Calculated properties

crystal, functional, remark, reaction energy (each species adsorbed separately) [eV]
reaction Mo(C6H6)2* + O* → Mo(cyclo[CCHCHCHCHCH])(C6H6)* + OH* on Mo(321), optB88-vdW//rev-vdW-DF2, this method puts whole depositions too far uphill, -0.40
CCCCC* fragmentation step giving CCC* + C2* on an Ru(0001) slab, optB88-vdW//rev-vdW-DF2, not checked against measurements, -0.14